Simulation summary

Q: What does r²SCAN+rVV10 give for Hf₀.₅Zr₀.₅O₂ in the antipolar Pbca structure, dual-substituted on the cation sublattice with 3.12% Ca and 6.25% Ta (unstressed, disorder represented by a single Zr₁₅Hf₁₄Ta₂CaO₆₄ quasirandom cell) (remark: not checked against measurements)?
A: The relative energy (polar Pca2_1 phase = 0) is -17.4 meV per formula unit.

Task: estimate the DFT-r2SCAN result for monoclinic HfO₂ of space group P21/c doped with La (12.5% of cation sites) and Si (6.25% of cation sites), compensated by vacancies on 3.12% of O sites (unstressed, disorder represented by a single Hf₂₆La₄Si₂O₆₂ quasirandom cell) (remark: not checked against measurements; a more distorted form of the stress-free monoclinic phase is lower).
Answer: relative energy (polar Pca2_1 phase = 0) 8.1 meV per formula unit

Q: What does DFT-r2SCAN give for non-polar orthorhombic (Pbcn) Hf0.5Zr0.5O2 with Sr on 6.25% of the cation sites and Ta on 12.5% of the cation sites (stress-free, one quasi-random Hf13Zr13Ta4Sr2O64 cell) (remark: not checked against measurements)?
A: The relative energy (polar Pca2_1 phase = 0) is 8.5 meV per formula unit.